Computed values

1. BaCu2In in P6_3/mmc, No. 194: MACE-MPA-0 (machine-learned potential) (remark: without LO-TO splitting) ω_max(Γ) 173 cm-1
2. Rb2Li4Ac2BiSb3 in Cm: HSE06 hybrid DFT density 5.236 g/cm^3, nearest-neighbor distance averaged over all atoms 3.062 angstrom, lattice parameter along the a axis 20.89 angstrom, lattice constant b 4.848 angstrom, c-axis length 8.391 angstrom, interaxial angle β in the conventional cell 113.7 deg
3. HfTe2 in P-3m1, neutral Hf vacancy, under -2.4% of biaxial strain in the (0001) plane, 27-atom cell, Hf-rich: PET-MAD-S 1.6 (machine-learned potential) (remark: doubtful: it includes the strain energy of another functional's geometry) defect formation energy 4.78 eV
4. Co3Nb2Ru(10-10) surface in P6_3/mmc, No. 194, 8.2 Å thick film: r2SCAN meta-GGA work function Φ 4.16 eV
5. Mg5P4Sr in P-3m1, No. 164: r2SCAN meta-GGA lattice parameter along the a axis 4.222 angstrom, c-axis length 13.80 angstrom
6. Nb5Ta2 in I4/mmm, No. 139, neutral Nb vacancy (site 1 of 3), 35-site supercell: r2SCAN meta-GGA mean radial displacement of the defect's first coordination shell (positive outward) -0.077 angstrom, maximum displacement of a host atom from its unrelaxed position 0.089 angstrom
7. In5MgNi in P4/mmm, No. 123, neutral In vacancy (11-fold site), 28 atoms per supercell, pure elements as reference: r2SCAN meta-GGA defect formation energy 0.20 eV
8. Hf2S8SnZr in C2/m, No. 12, 2D form, 2 ML: r²SCAN+D3(BJ)-ATM+SOC ionization potential 6.80 eV
9. HNaSe in Ama2, No. 40, As dopant on a Se site, site fraction 1/16: DFT (PBEsol) net spin magnetic moment per cell 1 μ_B
10. B5H3O11Sr2 in C2, No. 5, neutral native B interstitial, 42 atoms per supercell, pure elements as reference: r2SCAN meta-GGA defect formation energy 2.11 eV
11. STi in P6_3/mmc, No. 194, Ru dopant on a Ti site, site fraction 1/18: r²SCAN+SOC (remark: doubtful: it includes the strain energy of another functional's geometry) ΔE_sub 2.84 eV
12. Li3VO4 in P2/c: DFT-LDA conduction-band effective mass 3.24 m0